DFT results

compound & symmetry & functional & bulk modulus [GPa] \\
\hline
Ba$_{3}$O & P6$_{3}$/mcm & r2SCAN & 16 \\